niobium tungsten chromium nitride (NbWCr₂N₂) in P4mm, tetragonal was studied in LDA (remark: doubtful: the average over energy may be far from the value at the Fermi level itself, and can even change the other way), where its near-Fermi-level density of states (DOS, window half-width ≈ 0.2 eV) equals 0.408 states/eV per atom.
zinc-blende HfN was studied in r2SCAN (remark: doubtful), where its average vF equals 7.712 10⁵ m/s.
Within r2SCAN, a two-dimensional structure of Ge₂SeTe (under an in-plane biaxial strain of +0.5%) (remark: doubtful) is found to have a CBM effective mass of 0.14 m_e.
Within PBE, Zr2SnGeO8 in I-42m is found to have an elastic modulus C33 of 262.8 GPa and an elastic modulus C44 of 33.18 GPa.